DD-PBE0 on HSE06 geometries predicts that Tc on Zr's site in monoclinic ZrO2 [P21/c] (charge +2, spin 1/2, about C1 symmetry, nucleus: Tc with 7 O at 1.81 to 2.34 Å, part of the defect and with the most spin) (remark: transition-metal guests' couplings missed their lab check; the orbital term is left out, and may be large) has a technetium-99 anisotropic hyperfine coupling b (A∥ = a + 2b) of 134 MHz.

DD-PBE0 on HSE06 geometries predicts that Tc on Ti's site in rutile TiO2 [P42/mnm] (charge +2, spin 1/2, about C2 symmetry, nucleus: Tc with 6 O at 1.74 to 2.12 Å, part of the defect and with the most spin) (remark: transition-metal guests' couplings missed their lab check; the orbital term is left out, and may be large) has a technetium-99 anisotropic hyperfine coupling b (A∥ = a + 2b) of -136 MHz.